Computed values

Formula; Space group; Method; Calculated band gap [eV]
Y₂Li₂MgSn; No. 187; GGA-PBE; 0.00